Task: estimate the r2SCAN on r2SCAN+rVV10 geometries result for a surface Mo atom (bonded to O and 10 Mo, and to I of the adsorbate; 1.1 Å below the adsorbate-free surface's top heavy atom) beside intact adsorbed EtI on Mo(110), with half a layer of O in threefold hollows (2×1) (coverage 0.89 per nm²).
Answer: Bader effective charge of molybdenum in the ground state 0.41 e and Bader charge on Mo in the core-hole state, including the charge of the hole -0.03 e